Simulation summary

1. rhombohedral Cl6 Li2 Mg1 Pb1 [R3, No. 146]: r2SCAN Pb-site Vzz 4.76 ×10²¹ V/m², EFG asymmetry parameter η at the Pb site 0.00, Mg-site Vzz 0.055 ×10²¹ V/m², EFG asymmetry parameter η at the Mg site 0.00, Mg quadrupolar coupling magnitude 0.265 MHz, highest NQR transition frequency for Mg 0.080 MHz
2. orthorhombic Ga1 Mg2 Rh3 [Cmmm, No. 65]: r2SCAN Mg-site Vzz 0.20 ×10²¹ V/m², EFG asymmetry parameter η at the Mg site 0.00, Mg quadrupolar coupling magnitude 0.942 MHz, highest NQR transition frequency for Mg 0.283 MHz, Ga-site Vzz -2.39 ×10²¹ V/m², EFG asymmetry parameter η at the Ga site 0.68
3. tetragonal Ca2 Ge4 In1 Pd3 [P4̄m2, No. 115]: r2SCAN Ca-site Vzz 1.53 ×10²¹ V/m², EFG asymmetry parameter η at the Ca site 0.19, Ca quadrupolar coupling magnitude 1.51 MHz, highest NQR transition frequency for Ca 0.321 MHz, In-site Vzz -3.64 ×10²¹ V/m², EFG asymmetry parameter η at the In site 0.00
4. orthorhombic Hf1 Pt1 Zr1 [Pnma, No. 62]: r2SCAN Hf-site Vzz 13.6 ×10²¹ V/m², EFG asymmetry parameter η at the Hf site 0.05, Hf quadrupolar coupling magnitude 1106 MHz, highest NQR transition frequency for Hf 237 MHz, Zr-site Vzz -5.36 ×10²¹ V/m², EFG asymmetry parameter η at the Zr site 0.01
5. hexagonal B2 Bi1 Hf3 [P6₃/mmc, No. 194]: r2SCAN B-site Vzz 0.10 ×10²¹ V/m², EFG asymmetry parameter η at the B site 0.00, B quadrupolar coupling magnitude 0.101 MHz, highest NQR transition frequency for B 0.050 MHz, Bi-site Vzz -66.5 ×10²¹ V/m², EFG asymmetry parameter η at the Bi site 0.00
6. Cs2SrThSe4 [P2/m]: r2SCAN+rVV10 Sr-site Vzz 3.04 ×10²¹ V/m², EFG asymmetry parameter η at the Sr site 0.30, Sr quadrupolar coupling magnitude 22.4 MHz, highest NQR transition frequency for Sr 3.71 MHz, Th-site Vzz 17.7 ×10²¹ V/m², EFG asymmetry parameter η at the Th site 0.90
7. tetragonal ordered Hf₀.₅Zr₀.₅Al [P4/mmm, No. 123]: r2SCAN Hf-site Vzz 9.66 ×10²¹ V/m², EFG asymmetry parameter η at the Hf site 0.00, Hf quadrupolar coupling magnitude 787 MHz, highest NQR transition frequency for Hf 169 MHz, Zr-site Vzz 3.47 ×10²¹ V/m², EFG asymmetry parameter η at the Zr site 0.00
8. tetragonal At2 K2 O1 Rb2 [I4/mmm, No. 139]: r2SCAN+rVV10 At-site Vzz -1.11 ×10²¹ V/m², EFG asymmetry parameter η at the At site 0.00
9. hexagonal Ca3 N3 Rh1 [P6₃/m, No. 176]: r2SCAN Ca-site Vzz 5.62 ×10²¹ V/m², EFG asymmetry parameter η at the Ca site 0.61, Ca quadrupolar coupling magnitude 5.55 MHz, highest NQR transition frequency for Ca 1.14 MHz, Rh-site Vzz -17.9 ×10²¹ V/m², EFG asymmetry parameter η at the Rh site 0.00
10. monoclinic Ag1 Ni1 O8 Tc2 [C2/m, No. 12]: r2SCAN+U Ag-site Vzz 3.89 ×10²¹ V/m², EFG asymmetry parameter η at the Ag site 0.13, Ni-site Vzz -1.57 ×10²¹ V/m², EFG asymmetry parameter η at the Ni site 0.45, Ni quadrupolar coupling magnitude 6.14 MHz, highest NQR transition frequency for Ni 3.17 MHz
11. rhombohedral Cu12 Sr2 Zn5 [R3̄m, No. 166]: r2SCAN Sr-site Vzz 3.80 ×10²¹ V/m², EFG asymmetry parameter η at the Sr site 0.00, Sr quadrupolar coupling magnitude 28.0 MHz, highest NQR transition frequency for Sr 4.67 MHz
12. rhombohedral Cd1 Hg4 Sc3 [R3̄m, No. 166]: r2SCAN Cd-site Vzz 5.99 ×10²¹ V/m², EFG asymmetry parameter η at the Cd site 0.00